DFT results

At the PBEsol level, orthorhombic Ti<sub>3</sub>VCN [Imm2, orthorhombic] shows a polycrystalline longitudinal elastic wave velocity v<sub>l</sub> of 8.182 km s⁻¹, a shear sound speed (polycrystalline) of 4.671 km s⁻¹ and an elastic-constant Debye temperature T<sub>D</sub> of 671.2 K.